Crystal & Space group & System & Method & Result \\
\hline
Cs$_6$PtTe$_2$ & No. 189 & - & r2SCAN+rVV10 & density ρ 4.99 g cm⁻³; E$_{compound}$ − E$_{competing}$ phases 12 meV per atom; cohesive energy (E$_{coh}$) 2.62 eV/atom \\
PbScInS$_4$ & No. 62 & temperature: 300 & Boltzmann equation in r2SCAN+rVV10 & average frequency-normalised phonon broadening at room temperature from r2SCAN including dispersion interactions 9.6 % \\